{"compound": "wurtzite Ga0.75Sc0.25N with B on 12.5% of the cation sites", "system": "stress-free, one quasi-random Ga30Sc12B6N48 cell", "method": "r2SCAN+rVV10", "effective coordination number of Ga": 3.9, "mean bond length of Ga [Å]": 1.949, "effective coordination number of B": 3.2, "mean bond length of B [Å]": 1.549, "effective coordination number of Sc": 4.0, "mean bond length of Sc [Å]": 2.082}